Simulation summary

gaseous HNO3, name: nitric acid
functional: ωB97X-D3(BJ)
vibrational zero-point energy: 0.739 eV
min. harmonic vib. freq.: 500 cm^-1
highest ν_harm: 3768 cm^-1